Calculated properties

PET-OMat-S (machine-learned potential) predicts that strontium orthovanadate [C2] has a lowest optical-branch frequency at the BZ center (negative for an imaginary mode) of -74.09 cm-1.
PBEsol gives Zr5VRu4 [P4/mmm] (remark: not the ground state; doubtful) a lowest optical-branch frequency at the BZ center (negative for an imaginary mode) of 54.22 cm-1.
MACE-MPA-0 (machine-learned potential) gives Zr3GaN [Cmcm] a lowest optical-branch frequency at the BZ center (negative for an imaginary mode) of 100.4 cm-1.
PBEsol gives ScPd6Ga2 [C2/m] a lowest optical-branch frequency at the BZ center (negative for an imaginary mode) of 40.67 cm-1.
SevenNet-l3i5 (machine-learned potential) predicts that CoPd2Ni4 [R3m] has a lowest optical-branch frequency at the BZ center (negative for an imaginary mode) of 53.98 cm-1.
PBEsol predicts that SrRh2O6 [P-31m] (remark: doubtful) has a lowest optical-branch frequency at the BZ center (negative for an imaginary mode) of 115.1 cm-1.
PET-OMat-S (machine-learned potential) predicts that InGa2N2As [Imm2] has a lowest optical-branch frequency at the BZ center (negative for an imaginary mode) of 82.00 cm-1.
PBEsol predicts that Hf2Ti3CN4 [I4mm] has a lowest optical-branch frequency at the BZ center (negative for an imaginary mode) of 111.8 cm-1.
MACE-MPA-0 (machine-learned potential) gives Hg3Zn2Te5 [I-4m2] a lowest optical-branch frequency at the BZ center (negative for an imaginary mode) of 24.41 cm-1.
PBEsol predicts that Hg2Zn3S5 [Imm2] has a lowest optical-branch frequency at the BZ center (negative for an imaginary mode) of 24.77 cm-1.
PBEsol predicts that Ba2YS3 [C2/m] has a lowest optical-branch frequency at the BZ center (negative for an imaginary mode) of 80.50 cm-1.
PBEsol gives Li2RaSiS4 [I-42m] a lowest optical-branch frequency at the BZ center (negative for an imaginary mode) of 79.78 cm-1, an average high-frequency dielectric constant of 4.720, a mean long-wavelength refractive index of 2.173 and a birefringence (ne − no) of 0.019.